Calculated properties

monoclinic HfO₂, complex of niobium at the hafnium position and a fluorine interstitial by DFT-r2SCAN (remark: Nb_Hf–F_i can rearrange into a lower defect; F_i can rearrange into a lower defect) → Eb (positive means attraction) for (Nb_Hf–Fᵢ)⁰ formed from Nb_Hf⁺¹ + Fᵢ⁻¹ 0.30 eV, Eb (positive means attraction) for (Nb_Hf–Fᵢ)⁻¹ formed from Nb_Hf⁰ + Fᵢ⁻¹ 0.14 eV, Eb (positive means attraction) for (Nb_Hf–Fᵢ)⁻² formed from Nb_Hf⁻¹ + Fᵢ⁻¹ -0.01 eV